DFT results

r2SCAN predicts that SrPb3TiVO8 (space group Amm2) (remark: doubtful: the cell and its end members may not have kept one structure) has an energy of mixing from SrPb3V2O8 and SrPb3Ti2O8 in the Amm2 structure of -0.261 meV/atom.